## Ta4Os2NiPdSn4 (space group I-4, no. 82)
HSE06 hybrid DFT results
formation enthalpy: -0.33 eV atom⁻¹

## Co-Mo-Al compound Co3Mo2Al (space group P4/mmm, no. 123)
DFT-LDA results
remark: doubtful: it includes the strain energy of another functional's geometry
formation enthalpy: -0.26 eV atom⁻¹

## FeSnPb2O6 (space group R3)
r2SCAN+rVV10 results
magnetic moment per atom: 0.40 μB per atom

## niobium zirconium tungsten carbide (NbZrW2C4) (space group Imma, no. 74), Imma order with 46% unlike pairs
MACE-MPA-0 (machine-learned potential) results
relative energy vs. P2/m ordering: 3.026 meV atom⁻¹

## Mg3ZnSe2Te2 (space group Pmm2, no. 25)
r2SCAN meta-GGA results
volume: 28.8 A^3/atom

## Zr-Ti-Pt-Pd compound Zr3TiPt4Pd8 (space group I4/mmm, no. 139)
DFT (PBEsol) results
formation enthalpy: -0.89 eV atom⁻¹

## Sc4Ni3In (space group R-3m)
HSE06 hybrid DFT results
bulk modulus: 101 GPa

## iron indium gallium nitride (Fe4InGaN2) (space group P-6m2, no. 187)
BEEF-vdW results
volume: 11.6 A^3/atom

## calcium titanium tin oxide (Ca2Ti2SnO8) (space group C2/m, no. 12), -1.5% uniaxial strain along [001]
DD-RSH-CAM results
theoretical minimum direct energy gap: 6.669 eV

## uranium thallium selenide (U2TlSe6) (space group Immm, no. 71), +1.2% biaxial strain in the (001) plane
DFT-LDA results
remark: doubtful: the k-mesh, or the interpolation on it, may be too coarse
magnetic moment per atom: 0.39 μB per atom

## Sr2Ge3O8 (space group C2/m, no. 12)
evGW0@r2SCAN results
theoretical minimum direct energy gap: 5.656 eV

## Ti2FeIr2CoAl2 (space group P-4m2, no. 115)
MVS results
remark: doubtful
near-Fermi-level density of states (DOS, window half-width ≈ 0.2 eV): 0.471 states/eV per atom
spin polarization around the Fermi energy: -41.16 %
highest spin moment of any atom: 2.027 μB

## La-Cd-Pb compound LaCdPb (space group P6_3mc, no. 186)
HSE06 hybrid DFT results
remark: doubtful
near-Fermi-level density of states (DOS, window half-width ≈ 0.2 eV): 0.545 states/eV per atom

## Ir-Au compound IrAu5 (space group Cmmm, no. 65)
r2SCAN meta-GGA results
theoretical band-gap energy: 0.00 eV

## La-Ru-Pb compound La3RuPb (space group Pm-3m, no. 221)
PET-OMAD-S (machine-learned potential) results
isotropic shear modulus μ (Hill approximation): 15.15 GPa
isotropic Young's modulus in the Voigt–Reuss–Hill (VRH) scheme: 41.32 GPa
c11: 83.00 GPa
c12: 34.27 GPa
c44: 10.91 GPa
Poisson's ratio ν_H in the Hill approximation: 0.364

## tantalum tungsten zirconium sulfide (TaWZr2S8) (space group P3m1, no. 156)
rVV10 results
formation enthalpy: -1.20 eV atom⁻¹